First-principles data

[PET-OMat-S (machine-learned potential)] YPd2CuGa2 in P-3m1: V/N = 17.4 Å³ per atom
[r²SCAN] AlGa2Mn3 in Cmmm, orthorhombic, strained +3% in shear between [010] and [001]: mean density of states in a window of roughly ±0.2 eV centred on EF = 0.454 states/eV per atom, degree of spin polarisation around EF = -33.65 %, max. atomic spin moment ms = 3.000 μ_B, E(ε) − E(0) = 3.625 meV/atom, tangential stress = 2.922 GPa